DFT results

HSE run on H interstitial near the amorphous Al2O3/amorphous InGa3Zn2O8 interface, d = 5.5 Å from interface 2 into a-InGa3Zn2O8, bonding: 1 O (q = +1), 2 Ga (q = -1) (remark: one site in one model; a metastable level; this method missed its lab check) finished: E(0/-1) − E_V, with E_V of amorphous InGa3Zn2O8 = 1.56 eV, E_c − E(0/-1), amorphous InGa3Zn2O8 = 1.30 eV, E(0/-1) − E_V, with E_V of amorphous Al2O3 = 1.15 eV, E_c − E(0/-1), amorphous Al2O3 = 4.29 eV
TASK run on an O vacancy with added N near the interface of amorphous HfO2 on amorphous InGa3Zn2O8, 5.8 Å into the amorphous HfO2 from interface 1 (remark: one site in one model; includes a wider rearrangement of the stack; the same calculation in HSE06 missed its lab check) finished: E(+4/+2) − E_V, with E_V of amorphous InGa3Zn2O8 = 1.44 eV, E(+2/-1) − E_V, with E_V of amorphous InGa3Zn2O8 = 1.80 eV